Calculated properties

| Formula | System | Method | Remark | Energetically favored charge state across the whole 4H-SiC bandgap [e] |
|---|---|---|---|---|
| Al on Si's site with added H near the interface of nitrided SiO2 on the polar faces of 4H-SiC | 3.1 Å into the 4H-SiC from interface 1, the Si face, (0001), of 4H-SiC against nitrided SiO2 | HISS | one site in one model; shallow levels aren't counted | 0.00 |